hydroxylated anatase TiO2(001) at a terminal OH coverage of 4.7 nm⁻², surface Ti atom (bonded to 6 O; 1.5 Å below the adsorbate-free surface's top heavy atom) beside intact adsorbed SiCl4, θ = 0.78 nm⁻² | r²SCAN+rVV10 (remark: the real surface's full reconstruction is left out) | shortest bond length Ti-O 1.80 Å | longest bond length Ti-O 2.15 Å